## Y3PtIn5 (P-62m), (10-10)-oriented surface, d_slab = 6.4 Å
r2SCAN results
E_vac − E_F: 3.7 eV

## YNiAu (P21/c), (0 0 1)-oriented surface, d_slab = 3.4 Å
r2SCAN results
E_vac − E_F: 3.5 eV

## Y2SiS (I41/amd), (101) surface, 10.1 Å film
LDA results
E_vac − E_F: 4.1 eV

## LuAg4 (I4/m), (1 1 0)-oriented surface, d_slab = 9.4 Å
vdW-DF results
E_vac − E_F: 4.0 eV

## Cu3BiSe4 (Pmn21), (110) surface, 10.4 Å film
LDA results
E_vac − E_F: 5.1 eV

## ScPtAg (P4/nmm), (1 0 0)-oriented surface, d_slab = 8.7 Å
PBEsol results
E_vac − E_F: 3.9 eV

## cubic Zr2C (Fd-3m), (001) surface, 7.0 Å film
LDA results
E_vac − E_F: 3.2 eV

## Fe2CoPt3, (010) thin film, ~11 Å slab cut parallel to {110} of the tetragonal parent structure, with Cu occupying the outermost Fe sites
HSE06 results
E_vac − E_F: 4.8 eV